formula, system, theory, remark, NQCC C_Q for ¹⁷O [MHz]
melt-quenched amorphous InGaZnO4 (quench rate 3 K/ps), "O atom (bonded to 2 In, 1 Ga and 1 Zn; 3.41 Å from the defect) at an O vacancy holding one H (charge -1; as H on metal; the missing O was bonded to 1 Ga and 3 Zn; nearest metals Zn at 2.0 Å, Ga at 2.0 Å, In at 2.1 Å, Zn at 2.8 Å and Ga at 2.9 Å)", LAK on r2SCAN geometries, "such values missed their lab check; a learned potential made the glass; metals trap two of the electrons, and in HSE06 such forms are almost never as stable as charge +1", 1.99